Relaxed structures from a DFT study of these cases:
- MoCl5 adsorbed on a full inhibitor layer of aniline (bound by aniline → C6H6N* + ½ H2; 3.7 per nm²) on bare Cu(110)
- the reaction MoCl5 → MoCl5* (between the inhibitors) at a full inhibitor layer of aniline (bound by aniline → C6H6N* + ½ H2; 3.7 per nm²) on bare Cu(110)
- the reaction [C6H6N]* + MoCl5 → Cl* + [C6H6N]MoCl4* at a full inhibitor layer of aniline (bound by aniline → C6H6N* + ½ H2; 3.7 per nm²) on bare Cu(110)
- MoCl5 adsorbed on a full inhibitor layer of aniline (bound by aniline → C6H6N* + ½ H2; 3.7 per nm²), less one molecule per cell, on bare Cu(110)
- the reaction MoCl5 → MoCl4* + Cl* at a full inhibitor layer of aniline (bound by aniline → C6H6N* + ½ H2; 3.7 per nm²), less one molecule per cell, on bare Cu(110)

They can include metastable forms and reference structures, such as a clean host or a free molecule. Learned potentials proposed many of the starting structures, and made any amorphous part.

A slab (C18Cl5Cu72H18MoN3, net moment 2.3 μB), relaxed in r2SCAN+rVV10 with the first 24 atoms held:
117
Lattice="10.07 0 0 0 10.6809 0 0 0 25" pbc="T T F"
Cu 1.259 1.78 6
Cu 3.776 1.78 6
Cu 6.294 1.78 6
Cu 8.811 1.78 6
Cu 1.259 5.34 6
Cu 3.776 5.34 6
Cu 6.294 5.34 6
Cu 8.811 5.34 6
Cu 1.259 8.901 6
Cu 3.776 8.901 6
Cu 6.294 8.901 6
Cu 8.811 8.901 6
Cu 0 0 7.259
Cu 2.518 0 7.259
Cu 5.035 0 7.259
Cu 7.552 0 7.259
Cu 0 3.56 7.259
Cu 2.518 3.56 7.259
Cu 5.035 3.56 7.259
Cu 7.552 3.56 7.259
Cu 0 7.121 7.259
Cu 2.518 7.121 7.259
Cu 5.035 7.121 7.259
Cu 7.552 7.121 7.259
Cu 1.255 1.794 8.483
Cu 3.778 1.793 8.47
Cu 6.299 1.789 8.481
Cu 8.807 1.791 8.49
Cu 1.252 5.34 8.49
Cu 3.778 5.338 8.49
Cu 6.3 5.341 8.486
Cu 8.812 5.346 8.505
Cu 1.256 8.881 8.494
Cu 3.779 8.887 8.471
Cu 6.3 8.893 8.49
Cu 8.807 8.891 8.483
Cu 2.518 0.003 9.719
Cu 5.038 0.007 9.739
Cu 10.067 10.675 9.725
Cu 7.558 0 9.789
Cu 2.513 3.576 9.767
Cu 5.045 3.572 9.772
Cu 7.557 3.58 9.786
Cu 10.066 3.58 9.792
Cu 2.521 7.101 9.772
Cu 5.04 7.106 9.775
Cu 7.551 7.107 9.803
Cu 10.059 7.108 9.809
Cu 3.769 8.922 10.933
Cu 1.261 1.785 10.97
Cu 3.775 1.815 10.97
Cu 6.31 1.766 10.962
Cu 8.831 1.803 11.009
Cu 3.781 5.296 11.028
Cu 1.257 5.371 11.009
Cu 6.283 5.354 11.043
Cu 1.26 8.876 11.022
Cu 6.286 8.915 11.007
Cu 8.805 8.895 10.985
Cu 8.805 5.325 11.08
Cu 0.028 0.003 12.115
Cu 2.513 0.026 12.112
Cu 5.021 0.026 12.149
Cu 2.528 3.53 12.249
Cu 5.05 3.511 12.234
Cu 7.571 3.517 12.243
Cu 2.51 7.105 12.244
Cu 4.978 7.138 12.232
Cu 7.585 0.059 12.268
Cu 0.028 3.517 12.299
Cu 10.061 7.123 12.305
Cu 7.496 7.155 12.262
N 3.724 7.611 13.692
N 1.317 3.787 13.773
H 3.693 8.621 13.805
H 1.636 1.146 13.927
H 1.345 4.773 14.022
Cl 6.329 3.115 14.146
H 4.071 5.033 14.167
N 8.001 10.556 14.226
Cl 4.676 0.116 14.332
C 7.351 8.199 14.31
C 8.353 9.209 14.333
H 8.839 0.436 14.403
C 9.06 6.456 14.437
C 7.698 6.843 14.384
H 6.312 8.497 14.379
H 6.924 6.096 14.543
C 10.052 7.448 14.509
C 9.692 8.806 14.454
H 9.305 5.407 14.563
H 0.391 9.566 14.562
H 1.011 7.183 14.741
C 1.58 1.633 14.906
C 1.416 3.022 14.948
C 3.85 7.016 14.957
C 4.053 5.639 15.072
Mo 6.607 0.898 15.695
H 1.86 10.503 16.018
C 1.705 0.895 16.071
C 3.814 7.795 16.124
H 3.682 8.868 16.05
C 1.367 3.642 16.203
H 1.249 4.72 16.259
C 4.244 5.056 16.312
Cl 8.48 2.034 16.366
H 4.413 3.991 16.383
Cl 6.797 9.705 17.012
Cl 5.121 1.815 17.228
C 1.657 1.52 17.31
C 1.487 2.898 17.366
C 4.002 7.203 17.364
C 4.223 5.834 17.467
H 1.763 0.942 18.219
H 1.449 3.402 18.324
H 3.997 7.826 18.251
H 4.382 5.371 18.432

A slab (C18Cl5Cu72H18MoN3, net moment 2.2 μB), relaxed in r2SCAN+rVV10 with the first 24 atoms held:
117
Lattice="10.07 0 0 0 10.6809 0 0 0 25" pbc="T T F"
Cu 1.259 1.78 6
Cu 3.776 1.78 6
Cu 6.294 1.78 6
Cu 8.811 1.78 6
Cu 1.259 5.34 6
Cu 3.776 5.34 6
Cu 6.294 5.34 6
Cu 8.811 5.34 6
Cu 1.259 8.901 6
Cu 3.776 8.901 6
Cu 6.294 8.901 6
Cu 8.811 8.901 6
Cu 0 0 7.259
Cu 2.518 0 7.259
Cu 5.035 0 7.259
Cu 7.552 0 7.259
Cu 0 3.56 7.259
Cu 2.518 3.56 7.259
Cu 5.035 3.56 7.259
Cu 7.552 3.56 7.259
Cu 0 7.121 7.259
Cu 2.518 7.121 7.259
Cu 5.035 7.121 7.259
Cu 7.552 7.121 7.259
Cu 1.256 1.784 8.474
Cu 3.774 1.789 8.465
Cu 6.298 1.791 8.468
Cu 8.812 1.787 8.489
Cu 1.25 5.35 8.491
Cu 6.298 5.348 8.492
Cu 8.813 5.35 8.503
Cu 3.778 5.353 8.483
Cu 1.256 8.884 8.498
Cu 3.773 8.883 8.477
Cu 6.3 8.883 8.492
Cu 8.81 8.886 8.489
Cu 2.513 3.588 9.739
Cu 2.514 10.673 9.742
Cu 5.035 10.672 9.71
Cu 0.003 3.584 9.791
Cu 5.041 3.583 9.764
Cu 7.557 3.588 9.779
Cu 2.514 7.113 9.788
Cu 5.037 7.117 9.783
Cu 7.562 7.096 9.814
Cu 10.058 7.117 9.812
Cu 7.551 10.666 9.768
Cu 10.064 10.66 9.757
Cu 1.246 1.771 10.929
Cu 3.767 1.81 10.942
Cu 6.301 1.78 10.929
Cu 8.81 1.805 10.968
Cu 3.796 5.321 11.006
Cu 1.254 5.391 11.028
Cu 3.755 8.925 10.964
Cu 6.296 8.867 11.016
Cu 8.79 8.891 11.026
Cu 8.826 5.305 11.083
Cu 6.299 5.356 11.051
Cu 1.249 8.892 11.059
Cu 4.988 0.048 12.076
Cu 2.462 0.054 12.173
Cu 5.064 3.503 12.218
Cu 7.556 3.529 12.242
Cu 2.55 3.584 12.16
Cu 7.517 10.676 12.226
Cu 10.054 10.662 12.201
Cu 0.071 3.494 12.301
Cu 2.537 7.122 12.271
Cu 5.019 7.106 12.259
Cu 7.548 7.112 12.312
Cu 10.047 7.163 12.302
H 3.089 1.371 13.539
N 1.486 3.512 13.773
N 3.788 7.481 13.763
Cl 8.926 1.175 13.859
H 3.819 8.484 13.919
H 9.194 5.352 14.044
H 3.837 4.861 14.136
Cl 5.769 10.28 14.094
Cl 6.312 3.087 14.245
H 1.378 4.395 14.265
C 8.993 6.387 14.303
C 2.405 1.329 14.4
H 6.866 6.03 14.544
C 7.66 6.772 14.601
H 1.011 6.936 14.587
C 10.044 7.266 14.639
C 1.663 2.486 14.706
C 3.856 6.821 15.001
C 3.876 5.424 15.065
H 3.119 10.109 15.057
C 7.401 7.993 15.214
C 9.763 8.511 15.197
C 2.503 0.282 15.307
H 0.507 9.182 15.447
H 6.397 8.211 15.547
C 8.442 8.9 15.497
Mo 7.058 1.003 15.67
C 1.129 2.586 15.993
N 8.204 10.122 16.105
C 3.931 7.541 16.204
H 3.952 8.627 16.187
H 0.586 3.482 16.27
H 4.005 3.681 16.302
C 3.969 4.764 16.282
H 9.07 10.491 16.5
C 1.901 0.365 16.555
C 1.247 1.544 16.901
Cl 5.252 0.887 17.083
Cl 8.144 2.471 17.11
H 2.009 10.24 17.271
C 4.019 6.876 17.42
C 4.036 5.486 17.47
H 0.812 1.656 17.887
H 4.088 7.455 18.334
H 4.116 4.97 18.418

A slab (C18Cu72H18N3), relaxed in r2SCAN+rVV10 with the first 24 atoms held:
111
Lattice="10.07 0 0 0 10.6809 0 0 0 25" pbc="T T F"
Cu 1.259 1.78 6
Cu 3.776 1.78 6
Cu 6.294 1.78 6
Cu 8.811 1.78 6
Cu 1.259 5.34 6
Cu 3.776 5.34 6
Cu 6.294 5.34 6
Cu 8.811 5.34 6
Cu 1.259 8.901 6
Cu 3.776 8.901 6
Cu 6.294 8.901 6
Cu 8.811 8.901 6
Cu 0 0 7.259
Cu 2.518 0 7.259
Cu 5.035 0 7.259
Cu 7.552 0 7.259
Cu 0 3.56 7.259
Cu 2.518 3.56 7.259
Cu 5.035 3.56 7.259
Cu 7.552 3.56 7.259
Cu 0 7.121 7.259
Cu 2.518 7.121 7.259
Cu 5.035 7.121 7.259
Cu 7.552 7.121 7.259
Cu 1.256 1.785 8.479
Cu 3.774 1.784 8.488
Cu 6.299 1.781 8.497
Cu 8.812 1.779 8.495
Cu 1.254 5.345 8.491
Cu 3.775 5.345 8.486
Cu 6.296 5.347 8.492
Cu 8.813 5.349 8.496
Cu 1.257 8.894 8.491
Cu 3.774 8.894 8.491
Cu 6.3 8.895 8.497
Cu 8.81 8.897 8.484
Cu 5.038 0.007 9.726
Cu 5.039 3.562 9.735
Cu 7.554 3.573 9.745
Cu 2.518 0.006 9.753
Cu 2.509 3.564 9.769
Cu 10.066 3.574 9.782
Cu 0.003 7.118 9.797
Cu 2.522 7.12 9.785
Cu 5.037 7.122 9.779
Cu 7.547 7.108 9.794
Cu 7.548 10.678 9.791
Cu 10.066 10.668 9.765
Cu 1.237 1.75 10.966
Cu 3.768 1.802 11.009
Cu 6.301 1.773 11.032
Cu 8.805 1.79 11.011
Cu 3.775 5.308 10.999
Cu 1.261 5.369 11.024
Cu 6.293 5.35 11.036
Cu 1.277 8.904 11.024
Cu 3.773 8.938 10.996
Cu 6.286 8.906 11.029
Cu 8.801 8.871 10.965
Cu 8.827 5.339 11.06
Cu 5.028 0.026 12.137
Cu 2.496 0.034 12.204
Cu 2.509 3.571 12.232
Cu 5.052 3.55 12.156
Cu 7.552 3.552 12.166
Cu 5.011 7.102 12.232
Cu 10.046 10.669 12.224
Cu 7.519 0.051 12.306
Cu 10.068 3.505 12.257
Cu 0.056 7.138 12.273
Cu 2.559 7.11 12.261
Cu 7.521 7.112 12.258
N 8.786 10.193 13.714
H 3.174 1.5 13.835
N 1.305 3.377 13.776
N 3.812 7.427 13.785
H 3.741 4.792 14.008
H 3.83 8.424 13.981
C 8.806 8.842 14.101
C 7.597 8.117 14.236
H 6.664 8.671 14.208
H 1.094 4.207 14.321
C 10.02 8.14 14.292
H 0.877 8.702 14.276
H 9.069 0.129 14.474
C 2.324 1.278 14.482
C 7.605 6.742 14.549
C 1.309 2.248 14.602
C 10.022 6.772 14.624
C 8.819 6.072 14.738
H 6.665 6.228 14.724
H 0.901 6.294 14.848
H 8.817 5.016 14.978
C 3.843 5.3 14.966
C 3.891 6.702 14.976
H 3.173 10.14 15.218
C 2.349 0.158 15.31
C 0.33 2.041 15.586
H 9.604 2.771 15.695
H 3.864 3.487 16.093
C 3.913 4.569 16.141
C 4.027 7.34 16.22
H 4.089 8.424 16.26
C 1.364 10.64 16.268
C 0.361 0.919 16.405
H 1.384 9.766 16.907
H 9.66 0.79 17.157
C 4.04 5.213 17.369
C 4.1 6.603 17.394
H 4.093 4.643 18.288
H 4.207 7.124 18.339

A slab (C18Cl5Cu72H18MoN3, net moment 2.8 μB), relaxed in r2SCAN+rVV10 with the first 24 atoms held:
117
Lattice="10.07 0 0 0 10.6809 0 0 0 25" pbc="T T F"
Cu 1.259 1.78 6
Cu 3.776 1.78 6
Cu 6.294 1.78 6
Cu 8.811 1.78 6
Cu 1.259 5.34 6
Cu 3.776 5.34 6
Cu 6.294 5.34 6
Cu 8.811 5.34 6
Cu 1.259 8.901 6
Cu 3.776 8.901 6
Cu 6.294 8.901 6
Cu 8.811 8.901 6
Cu 0 0 7.259
Cu 2.518 0 7.259
Cu 5.035 0 7.259
Cu 7.552 0 7.259
Cu 0 3.56 7.259
Cu 2.518 3.56 7.259
Cu 5.035 3.56 7.259
Cu 7.552 3.56 7.259
Cu 0 7.121 7.259
Cu 2.518 7.121 7.259
Cu 5.035 7.121 7.259
Cu 7.552 7.121 7.259
Cu 1.251 1.79 8.495
Cu 3.778 1.784 8.466
Cu 6.297 1.786 8.475
Cu 8.814 1.789 8.504
Cu 1.251 5.334 8.484
Cu 3.776 5.335 8.483
Cu 6.298 5.341 8.483
Cu 8.813 5.336 8.502
Cu 1.255 8.895 8.486
Cu 3.774 8.893 8.475
Cu 6.301 8.897 8.482
Cu 8.812 8.9 8.471
Cu 2.508 0.006 9.747
Cu 5.038 0.005 9.743
Cu 0.004 0.006 9.766
Cu 7.552 0.015 9.775
Cu 2.509 3.554 9.751
Cu 5.05 3.568 9.762
Cu 7.554 3.566 9.775
Cu 10.064 3.566 9.838
Cu 2.516 7.094 9.767
Cu 5.043 7.107 9.766
Cu 7.549 7.11 9.786
Cu 10.066 7.122 9.778
Cu 3.764 1.797 10.944
Cu 3.769 8.896 10.938
Cu 8.79 8.918 10.938
Cu 1.233 1.777 11.043
Cu 6.301 1.78 10.973
Cu 8.84 1.783 11.05
Cu 3.798 5.298 10.984
Cu 1.249 5.354 10.992
Cu 6.299 5.356 11.044
Cu 8.817 5.361 11.042
Cu 1.285 8.874 11
Cu 6.269 8.901 10.993
Cu 2.513 0.015 12.168
Cu 4.995 0.014 12.162
Cu 7.488 0.028 12.227
Cu 2.554 3.532 12.188
Cu 5.052 3.507 12.207
Cu 7.569 3.563 12.195
Cu 2.539 7.043 12.235
Cu 5.013 7.109 12.238
Cu 0.013 7.153 12.239
Cu 10.062 10.591 12.201
Cu 7.54 7.201 12.255
Cu 0.073 3.652 12.471
N 3.778 7.386 13.733
N 1.642 4.051 13.778
H 3.608 8.383 13.848
H 1.76 5.051 13.92
H 1.446 1.457 14.131
Cl 8.544 3.506 14.161
Cl 3.84 10.486 14.156
N 7.471 0.181 14.292
Cl 5.1 2.808 14.336
C 9.528 7.156 14.342
C 0.158 8.372 14.344
C 7.417 8.407 14.336
C 8.133 9.638 14.32
C 9.548 9.601 14.307
H 8.14 0.949 14.413
H 5.393 5.406 14.396
C 8.102 7.188 14.366
H 1.236 8.37 14.445
H 6.343 8.426 14.477
H 0.021 10.525 14.511
H 10.029 6.219 14.567
H 7.562 6.27 14.58
C 1.644 3.394 15.007
C 3.96 6.855 15.029
C 1.52 2.003 15.07
C 4.866 5.82 15.25
Mo 5.837 0.764 15.461
H 2.633 8.254 15.998
C 3.302 7.412 16.135
C 1.76 4.108 16.206
H 1.877 5.186 16.176
H 1.448 0.262 16.32
C 1.527 1.344 16.287
C 5.111 5.342 16.529
H 5.818 4.533 16.669
Cl 7.137 1.979 16.938
Cl 5.722 9.631 16.901
C 1.766 3.444 17.422
C 3.553 6.941 17.415
C 1.651 2.059 17.476
C 4.455 5.903 17.619
H 1.869 4.017 18.336
H 3.053 7.403 18.258
H 1.66 1.541 18.426
H 4.654 5.538 18.619
